First-principles data

| compound | space group | system | method | remark | CBM effective mass [m_0] |
|---|---|---|---|---|---|
| CaMnF6 | C2/m | - | r2SCAN | doubtful | 2.82 |
| NbSe2Br2 | C2/m | 2D form, 1 layer | r2SCAN+D3(BJ) | - | 0.94 |
| YSiTe3 | P-31m | sheet, 1 layer | HISS | - | 0.34 |
| AgC4N3 | Ima2 | sheet, 1 layer | HLE16 | doubtful | 3.39 |
| Rb2HOCl | P2_1/m | - | r2SCAN | - | 0.44 |
| MgZn4O5 | Immm | - | TASK | - | 0.28 |
| TaPtIn | F-43m | - | r2SCAN+SOC | - | 0.31 |
| K3H2F | Immm | - | PBEsol | - | 0.68 |
| Na4GaI5 | C2/m | - | N12 | - | 0.61 |
| Bi2Sb4SeTe8 | Cm | - | PBEsol+D3 | - | 0.12 |
| Ba4SbTe2Br | I4/mmm | - | SCAN | doubtful | 0.38 |
| Pb3Se2Br2 | P-1 | - | optPBE-vdW | - | 0.28 |